| Formula | Space group | Case | Functional | Remark | Result |
|---|---|---|---|---|---|
| Bi5Sb3Te12 | Pm, #6 | - | r2SCAN+rVV10 | doubtful: it includes the strain energy of another functional's geometry | energy of formation -0.17 eV/atom |
| 6H-SiC | P63mc | +2% biaxial strain in the (0001) plane | DFT-PBEsol | doubtful | energy relative to the unstrained cell 14.63 meV/atom |
| Re2SSe3 | Cm | - | rev-vdW-DF2 | - | mean distance from the Re site to its 6 nearest neighbours 2.515 Å |
| Zr3Si3N8 | R3 | -1.2% biaxial strain in the (0001) plane | DFT-PBEsol | - | calculated smallest direct gap 2.480 eV |
| AlGa2N3 | P3m1, #156 | +1% biaxial strain in the (0001) plane | DFT-PBE | - | hole mass (harmonic mean over directions) 0.429 m_e; energy relative to the unstrained cell 2.852 meV/atom; mean in-plane stress, positive in tension 4.180 GPa |
| aluminium arsenide (AlAs) | P63/mmc, #194 | - | DFT (LDA) | - | lowest optical phonon at the zone centre (negative if imaginary) -133.1 cm⁻¹ |
| Sn2TiSi3O12 | P2, #3 | -1% biaxial strain in the (100) plane | DFT-PBEsol | - | lattice constant a 5.759 Å; lattice constant b 5.057 Å; lattice constant c 9.181 Å; density 3.488 g/cm³; mean distance to the nearest neighbour 1.691 Å; shortest distance from Ti to its first shell of neighbours 1.794 Å |
| MoTiN2 | R-3m, #166 | at 6 GPa | PET-OMAD-S (machine-learned potential) | - | volume 9.4 Å³/atom |
| ordered NiGe0.5Si0.5 | P21, #4 | -1.6% biaxial strain in the (001) plane | DFT-PBEsol | - | volume 11.9 Å³/atom |
| GaAlAsSb | R3m | +1.5% biaxial strain in the (0001) plane | HSE06@PBE | - | calculated smallest direct gap 0.906 eV |
| Sn2CuAg2Ni3 | Pmm2, #25 | - | MACE-MPA-0 (machine-learned potential) | doubtful: it relaxed to a cell whose proportions differ from the given one's by over 8% | bulk modulus 104 GPa |
| ordered W0.5Mo0.5Se2 | - | two-dimensional structure, +0.75% uniaxial strain along a shortest lattice vector | DFT-HSE06 | doubtful: the k-points may have missed a band edge, or a crossing of bands | calculated smallest direct gap 2.102 eV |